Computed values

Calculations on ordered Sn₀.₇₅Ge₀.₂₅Se [No. 36] with r2SCAN+rVV10 yield an avg. distance from Ge to its 3 NNs of 2.567 angstrom.
Calculations on Cs₂SrGe₂Se₄ [No. 12] with r2SCAN meta-GGA yield an avg. distance from Ge to its 3 NNs of 2.599 angstrom.
With HSE06 hybrid DFT, we obtain for Rb₂PbGe₂Se₄ [No. 12] an avg. distance from Ge to its 3 NNs of 2.588 angstrom.
With r2SCAN meta-GGA, we obtain for ScZrFeGe₂ [No. 12] an avg. distance from Ge to its 3 NNs of 2.451 angstrom.
With r2SCAN meta-GGA, we obtain for ordered FeSi₀.₇₅Ge₁.₂₅ [No. 5] an avg. distance from Ge to its 3 NNs of 2.298 angstrom and an avg. distance from Si to its 3 NNs of 2.252 angstrom.
Calculations on Pb3GeSe4 [C2/m] with r2SCAN+rVV10 yield an avg. distance from Ge to its 3 NNs of 2.539 angstrom.
Calculations on PbGe3Se4 [Pm] with rVV10 yield an avg. distance from Ge to its 3 NNs of 2.625 angstrom and an avg. distance from Pb to its 3 NNs of 2.837 angstrom.
With r2SCAN meta-GGA, we obtain for Hf2CoNiSi2Ge2 [Pm] an avg. distance from Ge to its 3 NNs of 2.417 angstrom.